Computed values

gas-phase reaction Si(OH)(OtBu)3 → Si(OtBu)3 + OH; r2SCAN-D4//PBE0-D3(BJ) (remark: not checked against measurements); enthalpy of bond dissociation at 298 K 549.8 kJ mol⁻¹
first TS on the Ge–O cleavage pathway for water attack on the GeO2 model cluster GeCl2(OH)-OGeH3 in aqueous solution, 3 further explicit waters, in pure water, associative path; at this point: Ge-O forms; B3LYP-D4/C-PCM; length of the Ge–O bond to the leaving group 1.754 Å; abs(ν_imag) 63 1/cm; d(Ge–O) of the forming bond 2.552 Å; angle θ between the incipient bond and the bond to the leaving group (LG) 79 degrees